Calculations on the etch step *Ga + *OH + HCl(g) → *Ga-Cl + H2O(g) (HCl turning OH into H2O, with its Cl going to Ga; once the site has reacted with 1 HCl) on adsorbate-free amorphous InGaZnO₄ (A = 1.16 nm² per surface cell) with HSE06-D3(BJ)//r²SCAN+rVV10 (remark: not checked against measurements; one patch of a glass that a learned potential made; other bonds change too) yield an overall reaction energy at the most favorable site found, separated reactants to separated products of -0.70 eV. Calculations on the gas-phase reaction TiCl4(NMe3) → TiCl4 + NMe3 with CCSD(T)//PBE0-D3(BJ) (remark: not checked against measurements) yield a bond dissociation enthalpy, ΔH_298 of 78.2 kJ/mol. Calculations on a free-standing (111) film of 8 cation layers cut from polar orthorhombic (Pca21) ZrO2 (polar axis c, in-plane lattice relaxed, with areas as cut, bare) with r²SCAN+rVV10 (remark: not checked against measurements; includes the effect of the field from its faces' net charge) yield an energy gained by relaxing the in-plane lattice of 2.3 meV per cation. Calculations on the reaction Ir(CH3C(O)CHC(CH2)O)(acac)* → Ir(acac)* + CH3C(O)CHC(CH2)O* on Al/Ir-terminated IrAl(110) (acac: acetylacetonate) with harmonic transition-state theory on RPBE//rev-vdW-DF2 (remark: the barrier may be far too high, as the path may not begin at the reactant's lowest pose; DFT didn't follow the whole path) yield a log10 of the forward rate coefficient in s⁻¹ at 200 °C of -4.6, a log10 of the forward rate coefficient in s⁻¹ at 300 °C of -1.5, a log10 of the forward rate coefficient in s⁻¹ at 400 °C of 0.7 and a lg(k_rev/s⁻¹) at 300 °C, site-normalised, unit coverages of 0.6.